DFT results

| formula | symmetry | case | theory | remark | result |
|---|---|---|---|---|---|
| Sr11In3Al4 | Fm-3m | - | WC | - | density of states within about 0.4 eV of the Fermi level 0.727 states/eV per atom |
| ordered Zr0.5Ti0.5N | R-3m, no. 166 | - | DFT-PBEsol | - | density of states within about 0.4 eV of the Fermi level 0.359 states/eV per atom |
| RuC2 | Pmmn, no. 59 | neutral V(C) defect, supercell of 24 atoms | DFT-r2SCAN | - | density of states within about 0.4 eV of the Fermi level 0.464 states/eV per atom |
| Au2ZnSiO4 | P-3m1, no. 164 | N(O) defect (3-fold site), doped with 25% nitrogen | DFT-r2SCAN | doubtful | density of states within about 0.4 eV of the Fermi level 0.376 states/eV per atom |
| Si5C3Ge2 | Cm, no. 8 | - | GFN1-xTB (tight binding) | - | density of states within about 0.4 eV of the Fermi level 0.111 states/eV per atom |
| NbMoSe4 | P-6m2, no. 187 | Sb(Se) defect (next to 3 Mo), doped with 6.25% antimony | GFN1-xTB (tight binding) | - | density of states within about 0.4 eV of the Fermi level 0.658 states/eV per atom |
| Ta3AlC2 | P63/mmc | - | rSCAN | - | density of states within about 0.4 eV of the Fermi level 0.184 states/eV per atom |
| Mo6GaAs | Pm-3, no. 200 | Sn(As) defect, site fraction 1/4 | DFT-PBE | - | density of states within about 0.4 eV of the Fermi level 0.526 states/eV per atom |
| ZrSnSe4 | P2/m, no. 10 | -3% equibiaxial strain in (100) ∥ hexagonal {0001} | PBE+D3(BJ) | doubtful | density of states within about 0.4 eV of the Fermi level 0.223 states/eV per atom |
| Ti2Ta2Si3Ge | Pm, no. 6 | Ga(Ge) defect, site fraction 1/4 | DFT-PBE | - | density of states within about 0.4 eV of the Fermi level 0.610 states/eV per atom |
| ordered Pt2Si0.25Ge0.75 | I4/mmm, no. 139 | - | DFT-PBEsol | - | density of states within about 0.4 eV of the Fermi level 0.271 states/eV per atom; energy of mixing from Pt2Si and Pt2Ge in the I4/mmm structure 3.545 meV/atom |
| ThSi2 | I41/amd, no. 141 | La(Th) defect, doped with 25% lanthanum | DFT (LDA) | - | density of states within about 0.4 eV of the Fermi level 0.658 states/eV per atom |